Compound & Space group & System & Method & Remark & ΔE$_f$ [eV] \\
\hline
rhombohedral CdTiPAs & #160 & point defect As$_{P}^{×}$, under +1% of biaxial strain in the (0001) plane (on the ordered crystal's own axes), 32-atom cell, from the pure elements & DFT (PBEsol) & - & 0.2 \\
Sc2PBr3 & P4/mmm & neutral Br interstitial, 24-atom cell, from the pure elements & MACE-MPA-0 (machine-learned potential) & - & 0.1 \\
trigonal InAl$_2$Sb$_3$ & #156 & point defect In$_{Sb}^{×}$ (next to 1 Al and 3 In), 24-atom cell, from the pure elements & MACE-MPA-0 (machine-learned potential) & - & 1.1 \\
trigonal Ga$_2$AlP$_3$ & #156 & point defect P$_{Ga}^{×}$ (site 2 of 2), 24-atom cell, from the pure elements & DFT-LDA & doubtful & 2.4 \\
monoclinic In$_2$Ga$_4$AsSb$_5$ & #6 & point defect V$_{Ga}^{×}$ (site 2 of 4), 24-atom cell, from the pure elements & SevenNet-0 (machine-learned potential) & - & 1.4 \\
InGaAlP3 & P3m1 & neutral In-on-Al antisite, 24-atom cell, from the pure elements & DFT (PBE) & doubtful: it includes the strain energy of another functional's geometry & 1.0 \\
NbMoN2 & P-6m2 & neutral N vacancy, 36-atom cell, from the pure elements & DFT (PBE) & - & 0.5 \\
SiC & P63/mmc & neutral Si vacancy, 48-atom cell, C-rich & DFT (PBE) & doubtful: it includes the strain energy of another functional's geometry & 2.8 \\
trigonal Zn$_2$SSe & #156 & point defect V$_{Se}^{×}$ (site 2 of 3), 36-atom cell, from the pure elements & DFT-LDA & doubtful: it includes the strain energy of another functional's geometry & 4.1 \\
trigonal Ga$_2$AlP$_2$Sb & #156 & point defect V$_{Sb}^{×}$, 24-atom cell, from the pure elements & MACE-MPA-0 (machine-learned potential) & - & 1.4 \\
Ta2BP & R-3m & neutral O interstitial, 28-atom cell, from the pure elements & DFT (PBEsol) & - & -0.7 \\
InGa2AlP4 & P-4m2 & neutral Ga-on-In antisite, 32-atom cell, from the pure elements & DFT (PBE) & doubtful: it includes the strain energy of another functional's geometry & -0.6 \\